Calculated properties

Ta3Mo [Cmcm, No. 63] by MACE-MPA-0 (machine-learned potential) → enthalpy of formation -0.08 eV/atom
Cs2NbOF5 [I4mm, No. 107] by DD-RSH-CAM+SOC → calculated bandgap energy 9.83 eV
LiScAlBiO6 [R3], +1.5% uniaxial strain along [1-100] by SOGGA → calculated direct gap E_g,dir 1.370 eV
Mg3Hf2TiIr3Ga3 [Imm2, No. 44], under biaxial strain of +1.2% in the (001) plane by DFT-PBEsol → strain energy 1.408 meV atom⁻¹, average in-plane stress (σ_xx + σ_yy)/2 (tensile > 0) 1.231 GPa